Calculations on Al3CoRu2 (100) in P4/nmm, tetragonal (8.3 Å thick layer) with DFT-HSE06 (remark: doubtful: it includes the strain energy of another functional's geometry) yield a surface energy of 2.56 J/m².
Calculations on Al5As2P2Sb (010) in Cm, monoclinic (8.0 Å thick layer) with DFT-HSE06 yield a surface energy of 0.78 J/m².
Calculations on the (100) surface of BaFeSi3 in I4mm (6.4 Å film) with PBEsol+SOC yield a surface energy of 0.96 J/m².
With MACE-MPA-0 (machine-learned potential), we obtain for Ag4Al5 (100) in P-1, triclinic (16.1 Å thick layer) a surface energy of 0.83 J/m².
Calculations on the (100) surface of Cs2RbMnO4 in Imm2 (15.7 Å film) with DFT-PBEsol yield a surface energy of 0.31 J/m².
With DFT-PBEsol, we obtain for BaH4Ti (11-20) in R-3m, rhombohedral (8.6 Å thick layer) a surface energy of 0.01 J/m².
Calculations on HfNiSc (001) in Pnma, orthorhombic (15.3 Å thick layer) with mBEEF (remark: doubtful: it includes the strain energy of another functional's geometry) yield a surface energy of 1.77 J/m².
Calculations on the (010) surface of RuBiAs in P21/c (6.4 Å film) with DFT-HSE06 (remark: doubtful: it includes the strain energy of another functional's geometry) yield a surface energy of 0.93 J/m².
Calculations on the (100) surface of ZrAuCu in I4mm (8.5 Å film) with mBEEF (remark: doubtful: it includes the strain energy of another functional's geometry) yield a surface energy of 1.75 J/m².
With DFT-r2SCAN, we obtain for Br3Np (0001) in P6_3/m, hexagonal (8.7 Å thick layer) (remark: doubtful: it includes the strain energy of another functional's geometry) a surface energy of 0.04 J/m².
With rigid-ion Morse (force field), we obtain for Al2O7Si2 (010) in P2_1/c, monoclinic (4.7 Å thick layer) a surface energy of 1.41 J/m².
Calculations on Hf3N6Sc2Y (010) in C2/m, monoclinic (9.6 Å thick layer) with DFT-PBEsol yield a surface energy of 3.21 J/m².